DFT-HSE06 predicts that a (001) slab of Zr2MoSi6 (zirconium molybdenum silicide) in C222, orthorhombic (20.0 Å film) has an electronic DOS in a window of about ±0.2 eV centered on the Fermi energy of 0.282 states/eV per atom.
DFT-PBEsol gives the (110) surface of Hf5Zn3 in P4/mmm (4.5 Å film) an electronic DOS in a window of about ±0.2 eV centered on the Fermi energy of 1.360 states/eV per atom.
DFT-HSE06 predicts that YAu2 in I4/mmm has an electronic DOS in a window of about ±0.2 eV centered on the Fermi energy of 0.298 states/eV per atom and a mean Fermi velocity ⟨vF⟩ of 7.603 10⁵ m/s.
DFT-HSE06 predicts that a (010) slab of Mg-Au-Bi compound Mg8Au3Bi2 in Cmmm, orthorhombic (7.3 Å film) has an electronic DOS in a window of about ±0.2 eV centered on the Fermi energy of 0.399 states/eV per atom.
DFT-PBEsol predicts that a (10-10) slab of FeAl6Si2 (iron aluminum silicide) in P-62m, hexagonal (5.8 Å film) has an electronic DOS in a window of about ±0.2 eV centered on the Fermi energy of 0.459 states/eV per atom, a spin polarisation near the Fermi level of -4.86 % and a maximum local spin moment of 0.390 μB.
DFT-r2SCAN predicts that a (100) slab of Pd-Au-Bi compound Pd2Au2Bi in P4/mbm, tetragonal (3.6 Å film) (remark: doubtful) has an electronic DOS in a window of about ±0.2 eV centered on the Fermi energy of 0.482 states/eV per atom.
DFT-PBEsol predicts that a (10-11) slab of Pd-Ni-Zn compound Pd2Ni2Zn3 in R-3m, rhombohedral (7.0 Å film) has an electronic DOS in a window of about ±0.2 eV centered on the Fermi energy of 0.533 states/eV per atom.
DFT-r2SCAN predicts that a slab model of the (010) surface of V-Mo compound VMo2 (about 11 Å thick ({110} on the underlying cubic axes)) has an electronic DOS in a window of about ±0.2 eV centered on the Fermi energy of 0.812 states/eV per atom.
MS-B86bl gives a (110) slab of Ag-In-Sn compound AgInSn2 in P4/mmm, tetragonal (7.0 Å film) an electronic DOS in a window of about ±0.2 eV centered on the Fermi energy of 0.357 states/eV per atom.
r2SCAN+SOC predicts that a (110) slab of RuPtP (ruthenium platinum phosphide) in F-43m, cubic (7.8 Å film) has an electronic DOS in a window of about ±0.2 eV centered on the Fermi energy of 0.501 states/eV per atom.
DFT-PBEsol predicts that a (100) slab of HfCoSi (hafnium cobalt silicide) in I4/mmm, tetragonal (7.4 Å film) has an electronic DOS in a window of about ±0.2 eV centered on the Fermi energy of 0.717 states/eV per atom.
DFT-r2SCAN gives SrAl2H2 (strontium aluminum hydride) in P-3m1, trigonal an electronic DOS in a window of about ±0.2 eV centered on the Fermi energy of 0.043 states/eV per atom.